First-principles data

PET-MAD-S 1.6 (machine-learned potential) run on SnCd4Se5 (space group I-4), +3% biaxial strain in the (001) plane finished: strain energy per atom = 4.396 meV/atom, avg. in-plane stress (+ = tension) = 0.751 GPa
PBEsol run on Al3 Ga4 P3 Sb4 (space group R3m), [0001], [1-100] shear strain component = +4.5% finished: strain energy per atom = 5.031 meV/atom, shear stress τ = 1.449 GPa